SnPb₃Se₂Te₂ (I4/mmm) / vdW-DF2 (remark: doubtful: it includes the strain energy of another functional's geometry) / enthalpy of mixing ΔH_mix from the P4/mmm end members Pb₂SeTe and Sn₂SeTe -4.664 meV/atom